| formula | symmetry | method | remark | result |
|---|---|---|---|---|
| SrHgO2 | R-3m | DFT-HSE06 | - | high-frequency dielectric constant 3.30; frequency of the lowest-lying optic mode at the zone centre 94 cm⁻¹; highest Γ-point phonon frequency including LO–TO splitting 732 cm⁻¹ |
| LiIrIn2 | Fm-3m | PBEsol with the coupling to phonons | - | electronic specific heat coefficient γ 4.76 mJ/(mol K²) |
| InNb6S8 | P-3 | r2SCAN+rVV10 | - | spin polarization of the current (negative for minority spin) 0.0 %; r.m.s. velocity on the Fermi surface 4.98 10⁵ m/s; lowest Drude plasma frequency in any crystal direction 0.61 eV; resistivity–mean free path product 38.0 10⁻¹⁶ Ω m²; resistivity times electron mean free path along the axis where the product is smallest 13.3 10⁻¹⁶ Ω m²; resistivity times electron mean free path along the axis where the product is largest 552.5 10⁻¹⁶ Ω m² |
| Eu3Rh8B6 | Fmmm | DFT-r2SCAN | - | calculated band gap Eg 0.0 eV |
| ordered In0.75Al0.25As0.25P0.75 | Pmm2 | DFT-HSE06 | - | calculated smallest direct gap 1.53 eV; D_calc 4.51 g/cc |
| ZnTi2SnO6 | P-3 | DFT-r2SCAN | - | formation energy per atom -2.6 eV per atom |
| LiI·H2O | Pmma | r2SCAN+rVV10 | with a line 91% as strong at 202 cm⁻¹ | wavenumber of the most intense Raman band in the 120–400 cm⁻¹ region 253 cm⁻¹ |
| Ba3Ga2Si2 | Immm | DFT-r2SCAN | - | total magnetic moment per atom 0.0 μB/atom |
| RaZnCl4 | I41/a | r2SCAN+rVV10 | - | D_calc 4.15 g/cc; decomposition energy ΔEd (compound minus competing phases) -1 meV atom⁻¹; cohesive energy per atom 3.63 eV per atom |
| Na2Ti2Sb2O | I4/mmm | DFT-r2SCAN | - | D_calc 4.65 g/cc; decomposition energy ΔEd (compound minus competing phases) -48 meV atom⁻¹; cohesive energy per atom 4.03 eV per atom; total DOS at the Fermi energy 0.05 per eV per atom |
| SrHgTl2 | Cmcm | DFT-r2SCAN | - | solar absorption efficiency of a flat surface 30 %; plasmonic figure of merit −ε′/ε″ at 532 nm 0.89; reflectance (532 nm) 70 %; visible light transmission (VLT) at 10 nm film thickness 29 %; 532 nm reflectivity contrast between light polarizations 23 points |
| PtGeS3 | Pmma | a calculation of effective masses (r2SCAN on HSE06+D3's structure, without spin-orbit coupling) | - | depth of the highest opposite-spin valence state below the valence band maximum 0.00 eV |
| ordered Na0.2Li0.8 | R-3m | DFT-PBEsol | - | electron-phonon-coupling-weighted log-average phonon energy 15.3 meV; λ⟨ω²⟩ 153 meV² |
| CuAl2Se3Br2 | P-3m1 | r2SCAN+D4 | - | D_calc 4.14 g/cc; decomposition energy ΔEd (compound minus competing phases) 34 meV atom⁻¹; total DOS at the Fermi energy 0.25 per eV per atom |
| CaYNiH5 | P2_1/m | DFT-r2SCAN | - | D_calc 3.97 g/cc; decomposition energy ΔEd (compound minus competing phases) -1 meV atom⁻¹; cohesive energy per atom 3.44 eV per atom |
| ScZrTcPt | F-43m | DFT-r2SCAN | - | electrical resistivity of a square nanowire 8 nm wide at room temperature (r2SCAN) 38.7 micro-ohm cm |
| InSnF5 | P4 | r2SCAN+rVV10 | - | highest Γ-point phonon frequency without LO–TO splitting 539 cm⁻¹; wavenumber of the most intense Raman band in the 120–400 cm⁻¹ region 131 cm⁻¹; scattering efficiency S of the strongest band at Raman shifts from 120 to 400 cm⁻¹ 14.1 10⁻⁹ per cm and steradian; Raman efficiency summed over all non-longitudinal modes between 120 and 400 cm⁻¹ 27.9 10⁻⁹ per cm and steradian; area of the most intense Raman band in the 120–400 cm⁻¹ range as a percentage of the full-spectrum area 17 % |
| hexagonal delafossite copper scandium oxide | - | r2SCAN, averaged at 300 K | - | mean hole effective mass mh* 3.23 m_0 |
| CaPb2P2 | P63/mmc | r2SCAN+rVV10 | - | hole effective mass in the heaviest direction 0.52 m_0; VB1–VB2 splitting at the VBM 0.98 eV; minimum energy separation to the next conduction band for states near the CBM 0.39 eV; minimum VB1–VB2 splitting over states near the VBM 0.80 eV; mean effective mass m* of the heavier charge carrier 0.28 m_0; contrast between the preferred directions of electrons and holes 5.5 |
| InZrS2 | R3m | r2SCAN, for the best-conducting or the mean polarisation | - | Epl of the lowest plasmon mode (best-conducting or average polarization) 1.89 eV |
| BaMg2Bi2 | P-3m1 | DFT-r2SCAN | - | total magnetic moment per atom 0.0 μB/atom |
| CuSb3 | R-3m | r2SCAN+rVV10 | - | total magnetic moment per atom 0.0 μB/atom |
| SnTaO3F | Cc | r2SCAN+rVV10 | - | total magnetic moment per atom 0.0 μB/atom |
| Heusler LiNi2Ge | Fm-3m | DFT-r2SCAN | - | lowest principal value of ρe-ph at room temperature from the r2SCAN functional 9.66 micro-ohm cm; maximum-to-minimum directional resistivity ratio from the r²SCAN functional 1; phonon-limited resistivity at 77 K from the Ziman formula (r2SCAN) 1.63 micro-ohm cm; phonon-limited (1/ρ)(dρ/dT) at room temperature 0.36 % per K; electron transport lifetime τtr at room temperature (Drude model, r2SCAN) 11.9 fs; plasma energy ħω_p (r2SCAN) 6.51 eV |